DFT results

The band of the Si-O stretch of OH bonded to Al and Si (one mode per cell) at the reacting site before the step Al-O-H* + HfCl4 → Al-O-HfCl3* + HCl (earlier: AlMe3 monomer binds at O-H and loses Me as CH4, then H2O replaces the grafted group's Me with OH, releasing CH4 (twice)) on α-cristobalite SiO2(101) with 4.9 single silanols per nm² (1.6 nm² cell) was studied in rev-vdW-DF2, where its avg. bond length (stretching bonds) equals 1.705 Å.